{"formula": "rhombohedral BiFeO3", "sg": "R3c", "case": "at 7.5 GPa", "xc": "GGA-PBEsol", "computed smallest direct gap [eV]": 0.622}
{"formula": "Ti2ZrPb3O9", "sg": "P4mm, no. 99", "case": "-1% uniaxial strain along [001]", "xc": "DFT-LDA", "electron effective mass [m_e]": 0.77}
{"formula": "Sb2S2Te", "sg": "I4/mmm", "case": "at 3 GPa", "xc": "r²SCAN", "change in volume [%]": -5.139}
{"formula": "SnMgO2", "case": "atomically thin sheet", "xc": "GGA-PBEsol", "mean distance to the nearest neighbour [Å]": 2.045, "height between the outermost atoms [Å]": 1.469, "lattice constant a [Å]": 3.895, "mean distance from the Mg site to its 4 nearest neighbours [Å]": 1.980}
{"formula": "TiHf3S8", "sg": "I-42m, no. 121", "case": "at 9 GPa", "xc": "CHGNet 0.3.0 (machine-learned potential)", "volume [Å³/atom]": 18.6}
{"formula": "SnBrI", "case": "atomically thin sheet", "xc": "GGA-PBEsol", "remark": "doubtful", "ionization potential [eV]": 6.24}
{"formula": "HfSiC2", "sg": "P63mc, no. 186", "xc": "PET-MAD-S 1.6 (machine-learned potential)", "volume [Å³/atom]": 13.1}
{"formula": "SnGe3O8", "sg": "P2, no. 3", "case": "-2% uniaxial strain along [001]", "xc": "GGA-PBEsol", "static dielectric constant": 14.8}
{"formula": "HgBa2CuO4", "sg": "P4/mmm", "xc": "r²SCAN", "remark": "without LO-TO splitting", "highest zone-center phonon [cm-1]": 619}
{"formula": "In2CuAuO4", "sg": "C2/m, no. 12", "xc": "GGA-PBEsol", "shortest distance from In to its first shell of neighbours [Å]": 2.174, "longest distance from In to its first shell of neighbours [Å]": 2.198}
{"formula": "Sc6InAlN8", "sg": "Pmmm", "case": "+0.75% uniaxial strain along [100]", "xc": "PET-OMat-S+D3(BJ) (machine-learned potential)", "energy relative to the unstrained cell [meV/atom]": 0.701, "uniaxial stress, positive in tension [GPa]": 2.727}
{"formula": "In6ScLa", "sg": "P4/mmm, no. 123", "xc": "GGA-PBE", "remark": "doubtful", "density of states within about 0.2 eV of the Fermi level [states/eV per atom]": 0.474}